Computed values

[HSE06-D3(BJ)//r2SCAN+rVV10] pristine rutile TiO2(110), reaction Ti* + TaCl5(g) → [1 Ta in Ti's place, with 1 Cl adsorbed]* + TiCl4(g) at a top Ti atom (originally bonded to 5 O), lateral cell area of 1.15 nm² (remark: not checked against measurements; sensitive to the slab's thickness): reaction energy of the conversion = -1.12 eV
[HSE06-D3(BJ)//r2SCAN+rVV10] La2O3(0001) (hexagonal, bare surface), reaction La* + WF6(g) → [1 W in La's place, with 3 F adsorbed]* + LaF3(g) at a top La atom (originally bonded to 6 O), lateral cell area of 1.20 nm² (remark: not checked against measurements): reaction energy of the conversion = -3.83 eV
[ωB97M-V//r2SCAN+rVV10] clean NiO(100) surface, reaction Ni* + NbF5(g) → [1 Nb in Ni's place, with 3 F adsorbed]* + NiF2(g) at a top Ni atom (originally bonded to 5 O), lateral cell area of 1.38 nm² (remark: not checked against measurements): reaction energy of the conversion = 0.96 eV
[HSE06-D3(BJ)//r2SCAN+rVV10] bare (-111) surface of monoclinic HfO2, reaction Hf* + 2 In(CH3)3(g) → [2 In in Hf's place, with 2 CH3 adsorbed]* + Hf(CH3)4(g) at a top Hf atom (originally bonded to 6 O), lateral cell area of 1.31 nm² (remark: not checked against measurements): reaction energy of the conversion = 2.61 eV
[HSE06-D3(BJ)//r2SCAN+rVV10] bare β-Ga2O3(010), reaction Ga* + ZrCl4(g) → [1 Zr in Ga's place, with 1 Cl adsorbed]* + GaCl3(g) at a top Ga atom (originally bonded to 3 O), 1.37 nm² cell (remark: not checked against measurements; the surface is metastable, as it has a lower form): reaction energy of the conversion = -2.53 eV
[rev-vdW-DF2//r2SCAN+rVV10] clean MgO(100) surface, reaction Mg* + NbF5(g) → [1 Nb in Mg's place, with 3 F adsorbed]* + MgF2(g) at a top Mg atom (originally bonded to 5 O), lateral cell area of 1.41 nm² (remark: not checked against measurements): reaction energy of the conversion = 0.20 eV
[r2SCAN+rVV10] bare wurtzite ZnO(10-10), reaction Zn* + SnCl4(g) → [1 Sn in Zn's place, with 2 Cl adsorbed]* + ZnCl2(g) at a top Zn atom (originally bonded to 3 O), 1.34 nm² cell (remark: not checked against measurements): reaction energy of the conversion = -1.67 eV
[r2SCAN+rVV10] bare monoclinic ZrO2(-111), reaction Zr* + 2 BF3(g) → [2 B in Zr's place, with 2 F adsorbed]* + ZrF4(g) at a top Zr atom (originally bonded to 6 O), 1.33 nm² cell (remark: not checked against measurements): reaction energy of the conversion = -2.14 eV
[RPBE//r2SCAN+rVV10] clean Y2O3(111) surface of the bixbyite phase, reaction Y* + SiCl4(g) → [1 Si in Y's place, with 1 Cl adsorbed]* + YCl3(g) at a top Y atom (originally bonded to 5 O), lateral cell area of 1.94 nm² (remark: not checked against measurements): reaction energy of the conversion = -1.69 eV
[RPBE//r2SCAN+rVV10] clean α-Al2O3(0001) surface, reaction Al* + NbCl5(g) → [1 Nb in Al's place, with 2 Cl adsorbed]* + AlCl3(g) at a top Al atom (originally bonded to 3 O), lateral cell area of 1.37 nm² (remark: not checked against measurements): reaction energy of the conversion = -2.16 eV
[rev-vdW-DF2//r2SCAN+rVV10] bare rutile SnO2(110), reaction Sn* + 2 BBr3(g) → [2 B in Sn's place, with 2 Br adsorbed]* + SnBr4(g) at a top Sn atom (originally bonded to 5 O), 1.29 nm² cell (remark: not checked against measurements; sensitive to the slab's thickness): reaction energy of the conversion = -5.55 eV
[rev-vdW-DF2//r2SCAN+rVV10] clean Cu2O(111) surface, reaction Cu* + SiCl4(g) → [1 Si in Cu's place, with 3 Cl adsorbed]* + CuCl(g) at a top Cu atom (originally bonded to 1 O), lateral cell area of 1.24 nm² (remark: not checked against measurements): reaction energy of the conversion = -2.71 eV
[ωB97M-V//r2SCAN+rVV10] bare CaO(100), reaction Ca* + BCl3(g) → [1 B in Ca's place, with 1 Cl adsorbed]* + CaCl2(g) at a top Ca atom (originally bonded to 5 O), 1.37 nm² cell (remark: not checked against measurements): reaction energy of the conversion = -1.29 eV
[r2SCAN+rVV10] clean CoO(100) surface, reaction Co* + AlCl3(g) → [1 Al in Co's place, with 1 Cl adsorbed]* + CoCl2(g) at a top Co atom (originally bonded to 5 O), lateral cell area of 1.42 nm² (remark: not checked against measurements): reaction energy of the conversion = -1.05 eV
[HSE06-D3(BJ)//r2SCAN+rVV10] clean In2O3(111) surface of the bixbyite phase, reaction In* + SnCl4(g) → [1 Sn in In's place, with 1 Cl adsorbed]* + InCl3(g) at a top In atom (originally bonded to 5 O), lateral cell area of 1.78 nm² (remark: not checked against measurements): reaction energy of the conversion = -1.10 eV